First-principles data

With PET-MAD-S 1.6 (machine-learned potential), we obtain for SnGeSi2O8 in P1 (biaxial ε∥ = -0.5%, (001) plane) an energy relative to the unstrained cell of 0.086 meV/atom and a mean in-plane stress, positive in tension of -0.166 GPa.